Calculated properties

compound & space group & theory & remark & E$_f$ [eV per atom] \\
\hline
Mg3ZnSn2Si2O12 & P1 & LAK & doubtful: the cell isn't fully relaxed & -2.5 \\
BaSrAgBi & #216 & DFT (PBEsol) & - & -0.6 \\